compound  space group  system  functional  remark  result
CoRu  Pmma  dilute Si solute  DFT (r2SCAN)  it replaces Co; with a chemical potential of 0.0 eV for the replaced atom  heat of solution with respect to the pure elemental solute -1.18 eV
orthorhombic MgSiN₂(110)  -  terminated by MgN over Mg, from the bulk band edges  hybrid DFT (HSE06)  -  electron affinity (EA) 0.1 eV